DFT results

Compound; Space group; Case; Functional; Remark; Average DOS within approximately ±0.4 eV of the Fermi level [states/eV per atom]
Sn₃Zr₅C; #193; neutral Zr vacancy defect (17-fold site), 36-atom simulation cell; SOGGA11; doubtful: the average over energy may be far from the value at the Fermi level itself, and can even change the other way; 0.578